Within MACE-MPA-0 (machine-learned potential), LaSnN (space group P4/nmm) is found to have a C44 of 19.86 GPa and a ν_VRH of 0.259. Y2Rh3Zn (space group R-3m) was studied in PET-MAD-S 1.6 (machine-learned potential), where its C44 equals 41.38 GPa, its ν_VRH equals 0.320, its speed of sound (longitudinal, polycrystalline) equals 4.865 km/s, its shear sound speed (polycrystalline) equals 2.503 km/s and its elastic-constant Debye temperature TD equals 320.8 K. Within MACE-MPA-0 (machine-learned potential), BaRh2Sb (space group R-3m) is found to have a C44 of 23.35 GPa, a ν_VRH of 0.290, a speed of sound (longitudinal, polycrystalline) of 3.744 km/s, a shear sound speed (polycrystalline) of 2.035 km/s and an elastic-constant Debye temperature TD of 229.1 K. ordered Mg0.5Hg0.25Zn0.25S (space group R3m) was studied in PET-MAD-S 1.6 (machine-learned potential), where its C44 equals 17.51 GPa, its ν_VRH equals 0.350, its speed of sound (longitudinal, polycrystalline) equals 4.647 km/s, its shear sound speed (polycrystalline) equals 2.233 km/s and its elastic-constant Debye temperature TD equals 263.9 K.